(101) surface of α-cristobalite SiO<sub>2</sub> with a single-silanol density of 4.9 nm⁻², Sb atom (in BrHOSb; bonded to O and Br, and to O of the surface) of the adsorbed product of the step O-SbBr2* + H2O → O-SbBr(OH)* + HBr (earlier: SbBr3 binds at O-H and loses Br as HBr), surface coverage 0.61 nm⁻² / PBEsol ΔSCF on r²SCAN+rVV10 geometries (remark: not checked against measurements; the product may have lower forms; less sure, as electrons probably drifted into a level that the hole pulls down) / core-level Sb 3d5/2 binding-energy shift (relative to Sb bonded to 3 Br in gaseous SbBr3): -0.20 eV